First-principles data

LAK on r2SCAN geometries predicts that an O atom (bonded to 3 In and 1 Zn; 3.41 Å from the defect) at an O vacancy (charge 0; the missing O was bonded to 1 In, 1 Ga and 1 Zn; nearest metals Ga at 1.4 Å, Zn at 1.8 Å, In at 2.2 Å, Zn at 3.0 Å and In at 3.5 Å) in amorphous InGaZnO4 of low density (5.24 g/cm³) (remark: such values missed their lab check; a learned potential made the glass) has a C_Q(¹⁷O) of 3.44 MHz.
r2SCAN+rVV10 predicts that a free-standing (112) film of 8 cation layers cut from tetragonal (P42/nmc) HfO2 (indexed on a 3.6 × 3.6 × 5.2 Å cell, bare) (remark: not checked against measurements; it may have no barrier to the lower form; only metastable) has an average M–O_3c bond length at the lower-vacuum-level surface of 2.16 Å and a ⟨q$_{Bader}$⟩ of O bound to 3 cations at the lower-E$_{vac}$ surface of -1.31 e.
r2SCAN+rVV10//rev-vdW-DF2 gives SiFN(CH$_{3}$)$_{2}$ adsorbed on the silicon-terminated (021) face of the C49 polymorph of TiSi$_{2}$ (a axis shortest, b axis longest) (remark: the same calculation in rev-vdW-DF2 missed its lab check) an E$_{f}$ vs. CH$_{4}$(g), NH$_{3}$(g), SiH$_{4}$(g), HF(g) and H$_{2}$(g) of -0.63 eV.
DFT-r2SCAN predicts that an O$_{\mathrm{i}}$ center in titanium diboride [No. 191] (energetically preferred site, O with 1 neighboring B) (remark: rough, from a coarse k-mesh) has a relaxation volume ΔV$_{rel}$ of 10.4 Å3.
r2SCAN+rVV10 gives one Ru atom on free-standing pristine monolayer 1T-HfSe2 (where it lands, in a periodic sheet of 48 atoms) a highest occupied level relative to vacuum on the atom side of -5.52 eV and an absolute LUMO level on the vacuum scale, atom side of -4.72 eV.
PBEsol on rescaled r2SCAN geometries gives a freestanding 1.83 nm thick membrane with (100) surface orientation, made of niobium [No. 229] (11 monolayers, 300 K, transport along [011]) (remark: not checked against measurements) a ballistic conductance per unit width of 26.2 G₀/nm, a ballistic conductance per unit cross-sectional area of 1.13 ×10¹⁵ S/m², a (G$_{bal}$/A)/(G$_{bal}$/A)_bulk of 0.588 and a ratio of electrical conductivity to that of the bulk for a common constant relaxation time of 0.494.
DFT-PBEsol predicts that YCu [Pm-3m] (r2SCAN structure) has an average Fermi velocity of 6.10 ×10⁵ m/s.
LAK on r2SCAN geometries gives an O atom (bonded to 2 In and 1 Ga; 3.46 Å from the defect) at interstitial H (charge -1; as H on metal; nearest metals Ga at 1.6 Å, In at 1.9 Å, Ga at 2.7 Å, Zn at 3.1 Å and Ga at 3.2 Å) in amorphous In-Ga-Zn oxide (In:Ga:Zn = 2:2:1) (remark: such values missed their lab check; a learned potential made the glass; usually not the lowest form at this charge) a C_Q(¹⁷O) of 4.51 MHz.
harmonic transition-state theory on rev-vdW-DF2 gives the reaction CH3CHCH2* → CH3CCH2* + H* on Al-terminated γ-TiAl(110) (remark: this method missed its lab check on barriers) a log10 of the rate constant of the forward reaction in s⁻¹ at 200 °C of 7.8, a log10 of the rate constant of the forward reaction in s⁻¹ at 300 °C of 8.3, a log10 of the rate constant of the forward reaction in s⁻¹ at 400 °C of 8.6, a log10 of the backward rate constant in site⁻¹ s⁻¹ at 300 °C and unit coverages of 5.0 and a log10 of the reactive uptake coefficient per gas-surface collision at T = 300 °C of -4.3.
ωB97M-V//ωB97X-D3(BJ) predicts that the gas-phase silylation Co(CH2CHCH2)(CO)3 + SiH2Cl2 → Co(SiHCl2)(CO)3 + CH3CHCH2 has an Eckart-barrier tunneling enhancement factor at the highest saddle point at 100 °C of 1.5, an Eckart-barrier tunneling enhancement factor at the highest saddle point at 200 °C of 1.3, an Eckart-barrier tunneling enhancement factor at the highest saddle point at 300 °C of 1.2 and an Eckart-barrier tunneling enhancement factor at the highest saddle point at 400 °C of 1.1.
transition-state theory on optB88-vdW//r2SCAN+rVV10 gives (ethylcyclopentadienyl)(pyrrolyl)ruthenium adsorbed on a full inhibitor layer of acetylacetone (enol) (bound by Hacac + NH2* → C5H7O2* + NH3; 3.4 per nm²), less one molecule per cell, on a-Si$_{3}$N$_{4}$ slab terminated by NH$_{2}$ (4.3 nm⁻²) and NH (4.3 nm⁻²) (in-plane cell area 1.16 nm²) (remark: not checked against measurements; one patch of a glass that a learned potential made; the slab has a lower form; with estimated vibrations) an Arrhenius desorption activation energy of the intact molecule at 250 °C of 0.96 eV, a lg(k$_{des}$/s⁻¹), molecular desorption, T = 150 °C of 6.5, a lg(k$_{des}$/s⁻¹), molecular desorption, T = 250 °C of 8.7 and a lg(k$_{des}$/s⁻¹), molecular desorption, T = 350 °C of 10.2.
B2GP-PLYP-D3(BJ)//ωB97X-D3(BJ) gives the gas-phase dissociative electron attachment e⁻ + BMe(OH)2 → B(OH)2⁻ + CH3 (remark: not checked against measurements) a thermochemical threshold at 0 K of 4.00 eV.
ωB97M-V/SMD//B3LYP-D4 gives the TS3 structure on the B–O cleavage pathway of B(OH)$_{2}$-OB(OH)$_{2}$ (a molecular model of B$_{2}$O$_{3}$) reacting with H$_{3}$PO$_{4}$ in water (3 further explicit waters, etchant at 1 mol/L, associative path; at this point: B-O breaks) a bond order (Wiberg) of the B–O linkage to the departing fragment of 0.29, a central B atomic charge (IAO) of 0.92 e and an IAO-derived partial atomic charge on the O being displaced of -0.67 e.
r2SCAN-D4//ωB97X-D3(BJ) predicts that the gas-phase dissociative ionization e⁻ + GaH(NMe3) → Ga(NMe3) + H⁺ + 2 e⁻ (remark: not checked against measurements) has a thermochemical threshold at 0 K of 16.43 eV.
r2SCAN on r2SCAN+rVV10 geometries gives a surface Co atom (bonded to H and 9 Co; level with the adsorbate-free surface's top heavy atom; one of 4 alike) beside reacted SiH3(NiPr2) (split into C6H15NSi (on Co) and 2 × H (on Co)) on uncovered (0001) face of cobalt (surface coverage 1.19 nm⁻²) (remark: other products may be lower) a Bader atomic charge q(Co) in the electronic ground state of 0.06 e, an atoms-in-molecules (AIM) charge on Co with the core vacancy present and its charge counted of -0.06 e, an on-site spin magnetic moment μ$_{s}$ of Co (ground state, no core hole) of 1.82 μ_B and an on-site spin magnetic moment μ$_{s}$ of Co (XPS final state, with core hole) of 0.49 μ_B.
DFT-r2SCAN gives lattice diffusion of Bi in fcc Cu (remark: this method missed its lab check) a ΔE$_{sub}$ of Bi relative to the most stable Bi state there of 0.00 eV and an energy of substitutional Bi paired with an Cu-site vacancy, relative to the lowest-energy Bi state there of 0.55 eV.